PdRh2Te6 (C2/m); r2SCAN+rVV10; reflectivity at 450 nm: 56 %; reflectivity at 550 nm: 57 %; reflectivity at 633 nm: 53 %; reflectivity at 650 nm: 53 %
Ti3Ta3Ge4 (Amm2); r²SCAN; reflectivity at 450 nm: 46 %; reflectivity at 550 nm: 49 %; reflectivity at 633 nm: 51 %; reflectivity at 650 nm: 52 %